| Formula | Space group | Functional | Result |
|---|---|---|---|
| Pt$_{5}$Sn | P$\bar{1}$, triclinic | r²SCAN | mean density of states in a window of roughly ±0.4 eV centred on E$_{F}$ 0.748 states/eV per atom; ω$_{max}$(Γ) of the simulation cell 179.6 cm^-1 |
| AgCuAl$_{2}$ | I4/mmm, tetragonal | r²SCAN | in-plane ρ$_{0}$ × λ (⊥ c) 8.238 10⁻¹⁶ Ω m²; ρλ along the c-axis 9.050 10⁻¹⁶ Ω m² |